DFT results

1. Ti6ZnAl3 (P21/m): r2SCAN formation enthalpy -0.32 eV per atom
2. FeCuAg2F7 (C2/c, no. 15): r2SCAN+U elastic modulus c46 0.4 GPa